compound & space group & theory & result \\
\hline
yellow-phase RbSnI3 & Pnma & r2SCAN+rVV10 & dn_avg/dP 69.53 10⁻³ per GPa; max. stress optical coefficient (SOC) 84.92 per TPa; maximum M_2 (longitudinal acoustic mode) 190.85 10⁻¹⁵ s³/kg; maximum Brillouin figure of merit n⁷p²/(ρv) 1719 10⁻⁹ m² s/kg \\
α-CsPbI3 & - & r2SCAN+rVV10 & dn_avg/dP 71.64 10⁻³ per GPa; max. stress optical coefficient (SOC) 94.4 per TPa; maximum M_2 (longitudinal acoustic mode) 234.58 10⁻¹⁵ s³/kg; maximum Brillouin figure of merit n⁷p²/(ρv) 3095.5 10⁻⁹ m² s/kg \\
cryolite-type Na3ScCl6 & - & r2SCAN+rVV10 & dn_avg/dP 17.43 10⁻³ per GPa; max. stress optical coefficient (SOC) 6.4 per TPa; maximum M_2 (longitudinal acoustic mode) 8.34 10⁻¹⁵ s³/kg; maximum Brillouin figure of merit n⁷p²/(ρv) 211.4 10⁻⁹ m² s/kg \\
RbMgSb & P4/nmm & r2SCAN+rVV10 & dn_avg/dP -1.93 10⁻³ per GPa; max. stress optical coefficient (SOC) 25.9 per TPa; maximum M_2 (longitudinal acoustic mode) 15.92 10⁻¹⁵ s³/kg; maximum Brillouin figure of merit n⁷p²/(ρv) 69.7 10⁻⁹ m² s/kg \\
BaSbO2I & Cmcm & r2SCAN+rVV10 & dn_avg/dP 24.96 10⁻³ per GPa; max. stress optical coefficient (SOC) 19.85 per TPa; maximum M_2 (longitudinal acoustic mode) 42.5 10⁻¹⁵ s³/kg; maximum Brillouin figure of merit n⁷p²/(ρv) 587.8 10⁻⁹ m² s/kg \\
Cs2SiTe4 & C2/m & r2SCAN+rVV10 & dn_avg/dP 98.70 10⁻³ per GPa; maximum M_2 (longitudinal acoustic mode) 358.98 10⁻¹⁵ s³/kg; maximum Brillouin figure of merit n⁷p²/(ρv) 4853.1 10⁻⁹ m² s/kg \\
RbBrO3 & R3m & r2SCAN meta-GGA & dn_avg/dP 32.31 10⁻³ per GPa; max. stress optical coefficient (SOC) 17.8 per TPa; maximum M_2 (longitudinal acoustic mode) 33.4 10⁻¹⁵ s³/kg \\
Ca(OH)I & P6_3mc & r2SCAN+rVV10 & dn_avg/dP 12.84 10⁻³ per GPa; max. stress optical coefficient (SOC) 2.38 per TPa; maximum M_2 (longitudinal acoustic mode) 5.20 10⁻¹⁵ s³/kg; maximum Brillouin figure of merit n⁷p²/(ρv) 196.5 10⁻⁹ m² s/kg \\